Calculated properties

- NbW3S8 [R-3m]: r2SCAN+D3(BJ) enthalpy of formation -0.82 eV per atom